According to PBE, Pb₂ZrHfO₆ (Cm) (remark: doubtful) has a directionally averaged hole effective mass (harmonic mean) of 0.936 m_e.
At the PW91 level, Na₃LiBr₄ (P4̄3m) (remark: doubtful) shows a directionally averaged hole effective mass (harmonic mean) of 1.808 m_e.
At the PBEsol level, BST50 (BaSrTi₂O₆) (Pm) (at 3 GPa) (remark: doubtful) shows a directionally averaged hole effective mass (harmonic mean) of 1.146 m_e.
At the PBEsol level, NaLiP₂Se₄ (Cm) (keeping the NaLiAs₂Se₄ lattice) shows a directionally averaged hole effective mass (harmonic mean) of 0.144 m_e.
According to PW91, cubic BaZrO3 (Pm-3m) (remark: doubtful) has a directionally averaged hole effective mass (harmonic mean) of 1.291 m_e.
At the r2SCAN level, K₆ZnSe₄ (P6₃mc) (-0.75% (0001) biaxial strain) shows a directionally averaged hole effective mass (harmonic mean) of 1.240 m_e, a strain energy Es of 0.504 meV atom⁻¹ and an average in-plane stress (tensile positive) of -0.296 GPa.
At the rVV10 level, rock-salt CsF (Fm-3m) shows a directionally averaged hole effective mass (harmonic mean) of 1.847 m_e.
At the PBE level, In₄GaAlP₆ (Cm) (-1.5% axial strain in the [100] direction) shows a directionally averaged hole effective mass (harmonic mean) of 0.161 m_e, a strain energy Es of 1.151 meV atom⁻¹ and a σ_uniaxial (tensile > 0) of -1.000 GPa.
At the r²SCAN+D3(BJ) level, MgZnO₂ (P6̄m2) (-2.25% (101̄0) biaxial strain) shows a directionally averaged hole effective mass (harmonic mean) of 1.009 m_e, a strain energy Es of 6.716 meV atom⁻¹ and an average in-plane stress (tensile positive) of -4.186 GPa.
According to PBE, HfZr₂TiO₈ (Cm) (at 12 GPa) has a directionally averaged hole effective mass (harmonic mean) of 2.646 m_e.
According to LDA, YAlInN₃ (P3m1) has a directionally averaged hole effective mass (harmonic mean) of 0.682 m_e.
According to PBE+SOC, HfSiC₂ (P3m1) (ε_biax = -1.5% in the (112̄0) plane, all other strains zero) (remark: doubtful) has a directionally averaged hole effective mass (harmonic mean) of 0.806 m_e.